Compound	Case	Method	Remark	Reaction energy before product desorption, relative to the separated reactants [eV]	ΔE, separated reactants → separated products [eV]	Gaseous product desorption energy [eV]
clean Mo(110) surface	reaction C3H10NSi* + H2 → C3H11NSi + H* at a full inhibitor layer of hexamethyldisilazane (bound by SiMe3(NHSiMe3) → SiC3H10N* + SiC3H9*; 1.3 per nm²), 1.54 nm² cell	optB88-vdW//r2SCAN+rVV10	r2SCAN+rVV10 missed its lab check on layers' densities and losses	-0.31	1.01	1.32